Calculated properties

compound & system & method & remark & energy to remove a neutral SiBr fragment to infinity without any relaxation [eV] \\
\hline
Br/Si(100) at a coverage of 1.7 nm⁻² (substrate initially bare with p(2×2) buckled dimers) & recoil ejection of SiBr from the surface, center-of-mass impulse on SiBr along the outward normal, with its Si atom 2.08 Å below the highest atom and 3 Si-Si bonds to the substrate, cell area 1.18 nm², T = 0 K & r2SCAN meta-GGA & this method missed its lab check on differences between elements' cohesive energies & 6.00 \\